Simulation summary

[DFT-PBE] WHfS₅ [I4mm]: enthalpy of formation = -0.5 eV atom⁻¹